Calculated properties

H2O adsorbed on hydroxylated tetragonal SrTiO3(001), SrO-ended, with 3.3 OH that bridge two Sr and 3.3 lattice OH per nm², coverage 0.83 per nm², intact; r²SCAN+rVV10 (remark: not checked against measurements; the real surface's reconstruction is left out; the surface is metastable, as it has a lower form); ΔE_ads (negative means binding) -0.94 eV
atomic oxygen on the bare Ni(111) surface, coverage of 1.20 × 10¹⁴ cm⁻²; r²SCAN+rVV10 (remark: this method missed its lab check); ΔE_ads (negative means binding) -5.44 eV; adsorption energy referenced to half a gas-phase O2 molecule -2.61 eV
Ta(NtBu)(NEt2)3 adsorbed on β-Si3N4(0001) with 6.0 F and 6.0 NH per nm², coverage 0.67 per nm², intact; HSE06-D3//r²SCAN+rVV10 (remark: not checked against measurements); ΔE_ads (negative means binding) -1.00 eV
atomic N adsorbed on bare α-MoO3(010), coverage 0.77 per nm²; ωB97M-V//r²SCAN+rVV10 (remark: not checked against measurements; at best metastable, as a reacted form is lower in r2SCAN+rVV10; a bond of the surface opens); ΔE_ads (negative means binding) -1.94 eV; adsorption energy referenced to half a gas-phase N2 molecule 3.07 eV
GeH4 on a (2×2)-O overlayer at fcc hollows on Ir(111), θ_O = 1/4 ML, adsorbed without dissociation, 0.98/nm²; rev-vdW-DF2 (remark: not checked against measurements; at best metastable, as a reacted form is lower in r2SCAN+rVV10); ΔE_ads (negative means binding) -0.24 eV
AlCl3 adsorbed on a free monolayer of WS2, coverage 0.72 per nm², intact; RPA+rSE@PBEsol//r²SCAN+rVV10 (remark: not checked against measurements; counts from the monomer, though the vapour can be largely dimers); ΔE_ads (negative means binding) -0.73 eV
OH/NH-terminated TiN(111), NH filling the next N layer, adsorbed without dissociation, 1.08/nm²; vdW-DF2 (remark: not checked against measurements; an idealized termination; a bond of the surface opens); ΔE_ads (negative means binding) -3.42 eV
HexSH adsorbed on hydroxylated anatase TiO2(001), with 4.7 terminal OH per nm², adsorbed without dissociation, 0.78/nm²; r²SCAN+rVV10 (remark: not checked against measurements; the real surface's reconstruction is left out); ΔE_ads (negative means binding) -0.93 eV
SiH3(NMe2) adsorbed on aminated monoclinic HfO2(001), with 3.8 bridging NH2 and 3.8 bridging OH per nm², adsorbed without dissociation, 0.95/nm²; HSE06-D3//r²SCAN+rVV10 (remark: not checked against measurements; the surface is metastable, as it has a lower form); ΔE_ads (negative means binding) -0.70 eV
HI on Si(100)-(2×1) with each dimer atom capped by a single Cl, adsorbed without dissociation, 0.85/nm²; rev-vdW-DF2//r²SCAN+rVV10 (remark: not checked against measurements); ΔE_ads (negative means binding) -0.15 eV
Hf(OMe)4 adsorbed on hydroxylated monoclinic ZrO2(-111), with 4.5 bridging OH per nm², adsorbed without dissociation, 0.75/nm²; r²SCAN+rVV10 (remark: not checked against measurements; counts from the monomer, though the vapour can be largely dimers; a bond of the surface opens); ΔE_ads (negative means binding) -4.17 eV
HNEtMe adsorbed on bare NiSi(010), in the setting Pnma, whose b is the shortest axis, adsorbed without dissociation, 0.89/nm²; vdW-DF2 (remark: not checked against measurements; the thin slab distorts; the surface is metastable, as it has a lower form); ΔE_ads (negative means binding) -1.04 eV
atomic hydrogen on the bare Pd(111) surface, coverage of 0.95 × 10¹⁴ cm⁻²; rev-vdW-DF2 (remark: the same calculation in r2SCAN+rVV10 missed its lab check); ΔE_ads (negative means binding) -3.01 eV; adsorption energy referenced to half a gas-phase H2 molecule -0.58 eV
CF2 on the clean, siloxane-closed (0001) surface of α-quartz SiO2, adsorbed without dissociation, 0.70/nm²; HSE06-D3//r²SCAN+rVV10 (remark: not checked against measurements); ΔE_ads (negative means binding) -0.16 eV
TiCl4(ads) on clean Pt(111), adsorbed without dissociation, 0.94/nm²; r²SCAN+rVV10 (remark: this method missed its lab check; the program warned about an electronic state); ΔE_ads (negative means binding) -1.90 eV
MoF3 bound to the (001) face of β-Mo2N terminated by both molybdenum and nitrogen; RPBE//rev-vdW-DF2 (remark: the same calculation in rev-vdW-DF2 missed its lab check); binding energy to the surface (negative if bound) -3.32 eV; formation energy, ΔE_form, using solid Mo, HF gas and H2 gas as references -2.37 eV